With DFT-r2SCAN, we obtain for CsLiTeBrCl5 in P1, triclinic a total (electronic + ionic) dielectric constant of 9.0. With DFT-PBEsol, we obtain for LiZrRuSb in F-43m, cubic a total (electronic + ionic) dielectric constant of 33.7.